First-principles data

Q: What does DFT-HSE06 give for Cd1 Hg1 Se4 Zn2 [#8] (uniaxially strained by -2% along [100])?
A: The cell volume per atom is 25.9 Å³ per atom.

Task: estimate the PET-OMat-S (machine-learned potential) result for Mo4 Nb3 Ta1 [#47] (uniaxially strained by -0.8% along [010]).
Answer: cell volume per atom 16.9 Å³ per atom

Task: estimate the DFT (LDA) result for Zn3Al2Se6 [R3].
Answer: cell volume per atom 23.1 Å³ per atom

Q: What does r2SCAN+D3(BJ)-ATM give for K1 Na1 Rb1 Se4 Ta1 [#82]?
A: The cell volume per atom is 33.6 Å³ per atom.